Simulation summary

Task: estimate the GGA-PBEsol result for Ba5Ga5Pb in P-6m2 (r2SCAN structure).
Answer: product of bulk resistivity and electron mean free path for current along a, with constant mean free path 38.1 ×10⁻¹⁶ Ω m², c-axis ρ₀λ figure of merit in the constant-mean-free-path approximation 35.0 ×10⁻¹⁶ Ω m² and product of bulk resistivity and electron mean free path ρ<sub>0λ</sub> (constant λ, conductivity averaged over directions) 37.0 ×10⁻¹⁶ Ω m²

Task: estimate the TASK result for TiPt<sub>8</sub> in I4/mmm, #139 (remark: not checked against measurements).
Answer: product of bulk resistivity and electron mean free path for current along a, with constant mean free path 7.95 ×10⁻¹⁶ Ω m², c-axis ρ₀λ figure of merit in the constant-mean-free-path approximation 7.04 ×10⁻¹⁶ Ω m² and ρλ averaged over directions at constant λ 7.62 ×10⁻¹⁶ Ω m²

Task: estimate the GGA-PBEsol result for BaCu<sub>2</sub>Sb<sub>2</sub> in P4/nmm, #129 (structure optimized with r2SCAN).
Answer: product of bulk resistivity and electron mean free path for current along a, with constant mean free path 14.9 ×10⁻¹⁶ Ω m², c-axis ρ₀λ figure of merit in the constant-mean-free-path approximation 51.1 ×10⁻¹⁶ Ω m² and product of bulk resistivity and electron mean free path ρ<sub>0λ</sub> (constant λ, conductivity averaged over directions) 19.5 ×10⁻¹⁶ Ω m²

Task: estimate the HSE result for LiMg<sub>2</sub>Tl in Fm-3m, #225 (structure optimized with r2SCAN) (remark: the lattice has imaginary phonons at 295 K in one or more functionals).
Answer: ρ₀λ product (constant mean free path approximation) 23.6 ×10⁻¹⁶ Ω m²

Task: estimate the LAK result for ordered PtCd<sub>0.5</sub>Zn<sub>0.5</sub> in P4/mmm, #123 (remark: not checked against measurements).
Answer: product of bulk resistivity and electron mean free path for current along a, with constant mean free path 12.6 ×10⁻¹⁶ Ω m², c-axis ρ₀λ figure of merit in the constant-mean-free-path approximation 9.86 ×10⁻¹⁶ Ω m² and ρλ averaged over directions at constant λ 11.5 ×10⁻¹⁶ Ω m²

Task: estimate the TASK result for fluorite-type platinum dialuminide in Fm-3m, #225 (remark: not checked against measurements).
Answer: ρ₀λ product (constant mean free path approximation) 8.22 ×10⁻¹⁶ Ω m²

Task: estimate the GGA-PBEsol result for LuAu<sub>2</sub> in I4/mmm, #139 (structure optimized with r2SCAN).
Answer: product of bulk resistivity and electron mean free path for current along a, with constant mean free path 16.1 ×10⁻¹⁶ Ω m², c-axis ρ₀λ figure of merit in the constant-mean-free-path approximation 14.1 ×10⁻¹⁶ Ω m² and product of bulk resistivity and electron mean free path ρ<sub>0λ</sub> (constant λ, conductivity averaged over directions) 15.4 ×10⁻¹⁶ Ω m²

Q: What does HSE give for lutetium nickel borocarbide in I4/mmm, #139 (structure optimized with r2SCAN)?
A: The product of bulk resistivity and electron mean free path for current along a, with constant mean free path is 9.33 ×10⁻¹⁶ Ω m², the c-axis ρ₀λ figure of merit in the constant-mean-free-path approximation is 10.7 ×10⁻¹⁶ Ω m² and the product of bulk resistivity and electron mean free path ρ<sub>0λ</sub> (constant λ, conductivity averaged over directions) is 9.74 ×10⁻¹⁶ Ω m².